Simulation summary

formula & space group & method & shear modulus G [GPa] & Young's modulus [GPa] & Poisson's coefficient ν & calculated density [g/cm³] & bulk modulus [GPa] & universal anisotropy factor AU \\
\hline
Ba4CoTaO8 & Cmmm & r²SCAN+U & 49.2 & 127 & 0.29 & 6.87 & 101 & 0.22 \\